DFT results

| compound | space group | case | functional | remark | result |
|---|---|---|---|---|---|
| MoWS4 | P-3m1, #164 | Bi_Mo, substituted fraction x = 1/8 | optB88-vdW | doubtful | M_tot per cell 0.932 μ_B |
| Cs3TeF | Pm-3m | As substituting for Te, 1 in 7 | PBE | - | M_tot per cell 1 μ_B |
| GaIn5N6 | P31m, #157 | Hg_In (site 2 of 2), substituted fraction x = 1/15 | r2SCAN | doubtful: the moment doesn't fit the electron count, so bands are partly filled on this k-mesh | M_tot per cell 0.778 μ_B; maximum spin magnetic moment on a single atom 0.097 μ_B |
| demicheleite-(Cl) (BiSCl) | Pnma | neutral S-on-Cl antisite, 24-atom cell | PBE+D3(BJ) | - | M_tot per cell 1 μ_B; maximum spin magnetic moment on a single atom 0.534 μ_B |
| AlIn3O6 | R3, #146 | W_In (site 1 of 3), substituted fraction x = 1/12 | LDA | doubtful: the moment doesn't fit the electron count, so bands are partly filled on this k-mesh | M_tot per cell 2.463 μ_B; maximum spin magnetic moment on a single atom 1.599 μ_B |
| TiSi2O6 | C222, #21 | Ta_Ti, substituted fraction x = 1/4 | PBE | - | M_tot per cell 1 μ_B; maximum spin magnetic moment on a single atom 0.578 μ_B |
| Zn2CdO3 | P3m1, #156 | neutral V_Zn (site 3 of 4), 36 atoms/cell | PBEsol | doubtful: the moment doesn't fit the electron count, so bands are partly filled on this k-mesh | M_tot per cell 1.758 μ_B; maximum spin magnetic moment on a single atom 0.273 μ_B |
| SrPbTi2O6 | Pmm2 | neutral O vacancy (site 1 of 4), 30-atom cell | SCAN | - | M_tot per cell 0.000 μ_B; maximum spin magnetic moment on a single atom 0.000 μ_B |
| Zr3HfO8 | I-42m, #121 | neutral F_i, 24 atoms/cell | revTPSS | - | M_tot per cell 1 μ_B; maximum spin magnetic moment on a single atom 0.431 μ_B |
| GeSi5N8 | Pm | S substituting for N (site 1 of 8), 1 in 16 | PBE | - | M_tot per cell 1 μ_B; maximum spin magnetic moment on a single atom 0.307 μ_B |
| M'-yttrium orthotantalate | - | neutral V_Y, 24 atoms/cell | PBE | - | M_tot per cell 3 μ_B; maximum spin magnetic moment on a single atom 0.311 μ_B |
| TiHfGe2O8 | I-4m2, #119 | Ga_Ge (site 1 of 2), substituted fraction x = 1/4 | LDA | - | M_tot per cell 0.942 μ_B; maximum spin magnetic moment on a single atom 0.092 μ_B |